DFT results

When Mo2Ni6O17Sb2 (space group R32, No. 155) is calculated with r2SCANh, the volume is 11.8 Å³/atom.

We ran rev-vdW-DF2 on AlSbTe3 (space group P-3m1, No. 164) and found that its volume is 33.2 Å³/atom.

When O2Ta11 (space group P1, No. 1) is calculated with r²SCAN, the volume is 16.1 Å³/atom.

We ran r2SCAN+rVV10 on NbPdBe7 (space group R-3m) and found that its volume is 9.6 Å³/atom.

We ran r2SCAN+D4 on Nb3S2 (space group I4/mmm, No. 139) and found that its volume is 17.6 Å³/atom.

When PtSi15O32 (space group C2/m) is calculated with GGA-PBEsol, the volume is 8.0 Å³/atom.

When NiO4Sr2 (space group Pbam, No. 55) is calculated with r²SCAN, the volume is 13.2 Å³/atom.

We ran r²SCAN on Hf2N6RbSc3 (space group P-3m1, No. 164) and found that its volume is 12.9 Å³/atom.

When ClF3GeSn (space group P213, No. 198) is calculated with r2SCAN+rVV10, the volume is 18.6 Å³/atom.

We ran r²SCAN on Pd15S2 (space group R-3, No. 148) and found that its volume is 15.1 Å³/atom.

When Ba3TiO5 (space group P4/ncc) is calculated with r2SCAN+U, the volume is 17.9 Å³/atom.

We ran GGA-PBEsol on K2PPt8 (space group Amm2, No. 38) and found that its volume is 18.1 Å³/atom.

We ran r²SCAN on Al8C8SrY2 (space group P2/m, No. 10) and found that its volume is 14.0 Å³/atom.

We ran r²SCAN on B2Mn2Si (space group Cmmm, No. 65) and found that its volume is 9.1 Å³/atom.

We ran r²SCAN on BCdPd3 (space group Pm-3m, No. 221) and found that its volume is 14.6 Å³/atom.

We ran r²SCAN on GaLi5Mg6Na4O32Sb8 (space group I-4, No. 82) and found that its volume is 11.6 Å³/atom.